Computed values

Sr2PbO4-type SnCd₂O₄, +0.75% [001] uniaxial strain by evGW@r²SCAN => calculated Eg 1.95 eV
CdHg2S3 (space group P3m1) by DFT-LDA => heat of formation -0.56 eV atom⁻¹
intermetallic YScAg₄ (space group No. 12), (010) plane strained biaxially by +0.5% by DFT (PBEsol) => lowest zone-centre optic mode frequency (negative when imaginary) 78.24 cm-1
tantalum tungsten oxide TaWO₄ (space group No. 113) by DFT (PBEsol) => elastic stiffness coefficient c33 390.9 GPa, elastic stiffness coefficient c44 117.5 GPa, VRH Poisson's ratio 0.309, speed of sound (longitudinal, polycrystalline) 6.507 km s⁻¹, aggregate shear-wave velocity VS 3.419 km s⁻¹, θD from elastic constants 506.4 K
intermetallic Sc₃MoRu₄ (space group No. 123) by DFT (PBEsol) => bulk modulus B 181 GPa
intermetallic MoCuNi₂ (space group No. 139) by DFT (PBEsol) => electron-phonon resistivity at 300 K 42.9 micro-ohm cm
ordered Mg₀.₅Cd₀.₅SnO₃ (space group No. 6) by r2SCAN meta-GGA => highest zone-center phonon frequency of the computed cell 696.7 cm-1, energy relative to the composition-weighted average of CdSnO₃ and MgSnO₃ in their P21/m forms 16.84 meV/atom
AsSbOS₂ (space group No. 129) by r²SCAN+D3(BJ) => lowest zone-centre optic mode frequency (negative when imaginary) -246.3 cm-1
intermetallic TaAu₅ (space group No. 12), at a pressure of 3 GPa by EAM (force field) (remark: doubtful: it relaxed to a cell whose proportions differ from the given one's by over 8%; without LO-TO splitting) => highest phonon wavenumber at q = 0 (without LO–TO splitting) 132 cm-1
yttrium rhodium nickel boride YRh₂NiB (space group No. 123) by GAM => lowest zone-centre optic mode frequency (negative when imaginary) 118.0 cm-1
ZrGe₂CuN (space group No. 123) by PET-OMAD-S (machine-learned potential) (remark: doubtful: the cell is unstable against strain in DFT) => elastic stiffness coefficient c11 120.7 GPa, elastic stiffness coefficient c12 71.83 GPa, elastic stiffness coefficient c13 53.91 GPa, elastic stiffness coefficient c33 376.6 GPa, elastic stiffness coefficient c44 -21.49 GPa
AlIn₃PNSb₂ (space group No. 6) by DFT (PBEsol) => cell volume per atom 24.6 Å3/atom